Simulation summary

rhombohedral HfW₂Fe₉ (R-3m, rhombohedral) by DFT (r2SCAN) => net magnetic moment 1.7 μB/atom
cubic Yb (Im-3m, cubic) by DFT (r2SCAN) => interband ε2 (3 eV) 5.6, interband ε2 (5 eV) 2.3
Cs2Ce(AsO4)2 (I41/amd) by r2SCAN + SOC => r2SCAN gap with the coupling 1.62 eV
monoclinic YSiS₃ (P2₁/c, monoclinic) by DFT (r2SCAN) => mean Bader charge (Y) 2.08 e, mean Bader charge (Si) 2.02 e, mean Bader charge (S) -1.37 e
epsilon′-Mg₅₄Ag₁₇ by DFT (r2SCAN) => interband ε2 (0.5 eV) 126, interband ε2 (0.75 eV) 105, interband ε2 (1 eV) 87, interband ε2 (1.25 eV) 55, interband ε2 (1.5 eV) 33, interband ε2 (2 eV) 17
trigonal CaPbMnCl₆ (P-31c, trigonal) by r2SCAN+U+rVV10 => electron mass (in the ab plane) 1.2 m_e, electron mass (along c) 0.90 m_e
LiFeAlF6 (P42nm) by r2SCAN+U => magnetisation 0.49 T
tetragonal Fe₂RhCu (I4/mmm, tetragonal) by r2SCAN + SOC => magnetic anisotropy constant 2.60 MJ/m³, magnetic anisotropy energy 0.41 meV per magnetic atom, magnetic anisotropy field 4.1 T, magnetic hardness parameter 1.13, bound on the energy product 505 kJ/m³, spin magnetisation 1.59 T
tetragonal SrCrO₄ (I4₁/amd, tetragonal) by r2SCAN shifted to the HSE06 gap => refractive index at 589 nm (across c) 2.01, refractive index at 589 nm (along c) 2.12; vs experimental value: SrCrO4 (P21/c): refractive index 2.01
triclinic Cr₇TiO₁₂ (P1, triclinic) by r2SCAN+U => shear modulus 108 GPa, Young's modulus 280 GPa, Poisson ratio 0.30, density 5.09 g/cm³, hydrostatic bulk modulus 228 GPa, universal anisotropy index 0.29
tetragonal Yb₂Cu₂In (P4/mbm, tetragonal) by DFT (r2SCAN) => field gradient Vzz (Cu) 5.00 ×10²¹ V/m², field gradient's asymmetry (Cu) 0.00, quadrupole coupling size (Cu) 26.6 MHz, highest NQR line (Cu) 13.3 MHz, field gradient Vzz (In) 8.32 ×10²¹ V/m², field gradient's asymmetry (In) 0.00
monoclinic Na₂SrNpBr₈ (P2/m, monoclinic) by r2SCAN+rVV10 => electron mass (at 15° from [101]) 14 m_e, electron mass (along b) 20 m_e
orthorhombic La₅Pb₄ (Pnma, orthorhombic) by DFT (r2SCAN) => mean Bader charge (La) 1.37 e, mean Bader charge (Pb) -1.71 e
monoclinic KTl₂PaS₄ (P2/m, monoclinic) by r2SCAN+rVV10 => formation energy -1.3 eV/atom
LiTl2InF6 (Fm-3m) by r2SCAN shifted to the HSE06 gap => refractive index at long wavelengths 1.78, electronic permittivity 3.15, refractive index at 589 nm 1.81, Abbe number 33, onset of direct absorption at 1 per μm 5.18 eV, calculated onset above band gap 0.03 eV
NH4B3H8 (Cmcm) by r2SCAN+rVV10 => electron mass (along a) 0.64 m_e, electron mass (along c) 1.0 m_e, electron mass (along b) 1.4 m_e